IrAl(110)/α-quartz SiO2(0001) CSL heterointerface (O-terminated SiO2) with interstitial F, A = 1.27 nm² per solute, coincidence lattice of 10:6 surface meshes, azimuthal rotation 0°, SiO2 strained by 1.4% and -0.6%
functional: PBEsol
remark: the same calculation in r2SCAN missed its lab check; an idealized interface, with no sites tried inside the SiO2; the partner has distorted; the conductor would break within itself first; the fracture surfaces are metastable; the bare oxygen-rich face may have a lower form
change in ideal work of separation per segregant atom, Rice-Wang thermodynamic model, segregant on the IrAl fracture surface (negative if embrittling): -1.66 eV